amorphous indium gallium zinc oxide with an atomic ratio of In:Ga:Zn = 2:1:2, In atom (neighbours O at 2.09, 2.17, 2.18, 2.19, 2.23 and 2.25 Å; nearest metal Zn at 3.02 Å; 5.12 Å from the defect) at an O vacancy (charge +1; the missing O was bonded to 2 Ga and 1 Zn; nearest metals Ga at 1.6 Å, Zn at 2.2 Å, Ga at 2.7 Å, Zn at 2.9 Å and Ga at 3.4 Å) by r2SCAN (remark: not checked against measurements; a learned potential made the glass; this method's Ga and In couplings were 30 to 70% too small in two measured radicals; the isotropic part lacks core polarization; this form is never the stable one in HSE06) => isotropic hyperfine constant A_iso of ¹¹⁵In 35.0 MHz, principal ¹¹⁵In hyperfine coupling constant of least magnitude 33.8 MHz, principal value of A(¹¹⁵In) with the second-largest magnitude 34.0 MHz, ¹¹⁵In hyperfine coupling tensor principal component (largest in magnitude) 37.4 MHz
PhSH adsorbed on bare Mo(110), coverage 0.89 per nm², reacted: split into C6H5S (on Mo) and H (on Mo), 1 S-H bond opened by r²SCAN+rVV10 (remark: this method missed its lab check; other products may be lower) => E_ads for reactive adsorption from the gas phase (negative if exothermic) -5.68 eV
wz-AlN with a cation-site B concentration of 20.8%, unstressed, disorder represented by a single Al38B10N48 quasirandom cell by r2SCAN (remark: the same calculation in HSE06 missed its lab check) => theoretical bandgap (counting any defect levels) 5.03 eV
gallium zinc oxide (amorphous, 5 Ga per 1 Zn), Zn atom (bonded to 4 O; 2.92 Å from the defect) at an O vacancy holding two H (charge +2; as one H on metal and a hydroxyl; the missing O was bonded to 2 Ga and 2 Zn; nearest metals Ga at 1.8 Å, Zn at 2.2 Å, Ga at 2.3 Å, Zn at 2.5 Å and Ga at 3.2 Å) by r2SCAN (remark: not checked against measurements; a learned potential made the glass; without the cell's charged background, about 0.2 eV higher per unit of positive charge; with the core hole its sign may differ) => Zn 1s binding energy shift without final-state effects, relative to the Zn average in the defect-free film -0.32 eV, initial-state zinc 1s core-electron binding energy minus that of the same atom without the defect 0.16 eV
wz-AlN with a cation-site Sc concentration of 25%, film orientation (0001), biaxial strain +1%, one Al36Sc12N48 SQS, switching path: uniform, via layered hexagonal by r²SCAN+rVV10 (remark: this method missed its lab check; real films switch at far lower fields) => Ec,int from the path's maximum slope, forward direction 22.7 MV/cm, backward-switching intrinsic Ec, from the steepest gradient of the energy–polarization path 22.1 MV/cm
low-density amorphous structure of InGaZnO4 at 4.75 grams per cubic centimetre, O atom (bonded to 3 In and 1 Ga; 3.59 Å from the defect) at interstitial H (charge -1; as a hydroxyl; nearest metals In at 2.7 Å, In at 2.8 Å, In at 2.8 Å, Ga at 2.8 Å and Ga at 2.9 Å) by r2SCAN (remark: not checked against measurements; a learned potential made the glass; it may ionize in a larger cell; metals trap two of the electrons, and in HSE06 such forms are almost never as stable as charge +1; includes a lasting rearrangement of the glass; without the cell's charged background, about 0.2 eV higher per unit of positive charge; with the core hole its sign may differ) => O 1s binding energy shift without final-state effects, relative to the O average in the defect-free film -0.07 eV, initial-state oxygen 1s core-electron binding energy minus that of the same atom without the defect 0.18 eV
gas-phase reaction SeH(SiH3) → SeH + SiH3 by CCSD(T)//PBE0-D3(BJ) => bond dissociation enthalpy, ΔH_298 316.8 kJ mol⁻¹
one N dopant at a first-layer Ru lattice site of the Ru(10-11) slab, N displaced from the lattice site after relaxation by rev-vdW-DF2 (remark: this method missed its lab check on pure metals) => substitution energy of N for Ru (N referenced to gas-phase NH3 minus 3/2 H2, Ru to solid Ru) 0.88 eV, E_segr from a like site at 4.4 Å depth to this site (negative if exothermic) -3.18 eV